formula	space group	functional	result
Tl3Bi2Cl9	P321	r2SCAN+rVV10 shifted to the HSE06 gap	refractive index at long wavelengths 2.06; electronic permittivity 4.23; refractive index at 589 nm 2.14; birefringence at long wavelengths 0.006; birefringence at 589 nm 0.008; Abbe number 17
Mg4ScY	Immm	DFT (r2SCAN)	mean Bader basin volume (Y) 25.1 Å³; mean Bader basin volume (Sc) 23.9 Å³; mean Bader basin volume (Mg) 19.8 Å³
BaP2O6	P21/c	DFT (r2SCAN)	mean electron mass 0.51 m_e
Ca3Au2	P4/mbm	DFT (r2SCAN)	elastic constant (C11) 69.5 GPa; elastic constant (C12) 33.0 GPa; elastic constant (C13) 37.4 GPa; elastic constant (C33) 58.6 GPa; elastic constant (C44) 21.4 GPa; elastic constant (C66) 18.0 GPa